| formula | symmetry | system | theory | remark | result |
|---|---|---|---|---|---|
| hexagonal B4 Hf1 Ir3 | P63/m | hydrogen in an interstitial position | GGA-PBEsol | - | single-atom hydrogen binding energy in the host -1.42 eV; relaxation volume Ω_rel of an interstitial hydrogen atom 3.7 Å³; M_tot(host cell + one H atom) − M_tot(host cell) 0.00 μB |
| Si with 4×10¹⁴ cm⁻³ B at +0.5% strain | - | - | VASP (PBEsol) | the next with an even envelope | separation from the next energy level 25.5 meV |
| monoclinic K1 N3 Si2 | C2 | NM calculation | r2SCAN+rVV10 | - | theoretical lowest direct bandgap 3.42 eV |
| rhombohedral Ac3 K1 P2 Te2 | R-3m | - | r2SCAN+rVV10 | - | formation energy -1.72 eV atom⁻¹ |